r2SCAN with HSE06 band edges gives the P interstitial in PbZrO3 (Pbam, #55) (remark: a lower state may be missing; such peaks were too low in GaN) a luminescence peak if a centre of charge +4 captures an electron radiatively of 1.30 eV.